Simulation summary

Crystal & System & Theory & O-H bond length of the most positive H [Å] & Zero-point energy [kJ/mol] & Coordination number of Ca \\
\hline
aqueous [Ca(C$_2$H$_4$O$_7$P$_2$)(H$_2$O)$_5$]²⁻ ion & pentagonal bipyramidal, singlet, ligand bound by 2 phosphoryl O, protonated at alcohol O; ligand, in any protonation state: 1-hydroxyethane-1,1-diphosphonate & B3LYP-D4/C-PCM with no outer waters & 0.969 & 538.4 & 7 \\